Simulation summary

titanium boride (TiB<sub>2</sub>) in P6/mmm, cleavage along the (10-11) plane, AlB<sub>2</sub>-type, cut at an interlayer spacing of 1.36 Å, symmetric B termination | r2SCAN | rigid separation energy (at a rigid opening of 0.15 Å): 0.270 J/m² | rigid separation energy (at a rigid opening of 0.3 Å): 0.902 J/m² | rigid separation energy (at a rigid opening of 0.45 Å): 1.700 J/m² | rigid separation energy (at a rigid opening of 0.52 Å): 2.094 J/m² | rigid separation energy (at a rigid opening of 0.6 Å): 2.543 J/m² | rigid separation energy (at a rigid opening of 0.8 Å): 3.607 J/m²